DFT results

At the r2SCAN on HSE06 geometries level, a Pt_i center in 4H-carborundum (P6_3mc, No. 186) (4H polytype, charge +1, spin 1/2, about C1 symmetry, nucleus: C with 4 Si at 1.88 to 1.90 Å, 2.99 Å from the atom with the most spin) (remark: in a test radical the isotropic part was over 25% off the all-electron value) shows a carbon-13 contact hyperfine coupling of 23.6 MHz and a dipolar part of the ¹³C hyperfine interaction, (A∥ − A_iso)/2 of 3.73 MHz.
According to PBEsol on HSE06 geometries, a nearest-neighbor C_i–Al_C pair in carbon (Fd-3m, No. 227) (charge -2, spin 1/2, about Cs symmetry, nucleus: C with 3 C at 1.32 to 1.44 Å and 1 Al at 2.04 Å, part of the defect, 1.32 Å from the atom with the most spin) has a carbon-13 contact hyperfine coupling of -18.9 MHz, a dipolar part of the ¹³C hyperfine interaction, (A∥ − A_iso)/2 of -2.31 MHz and a Voronoi atomic spin population ρ of 0.008 electrons.